First-principles data

m-HfO$_2$ (111) slab in vacuum (P21/c, 5 cation layers), with 4 HF taken up on each face per 49 Å² cell by LDA on r2SCAN+rVV10 geometries (remark: not checked against measurements; sensitive to the arrangement of H) -> magnitude of the difference between its faces' vacuum levels 0.00 eV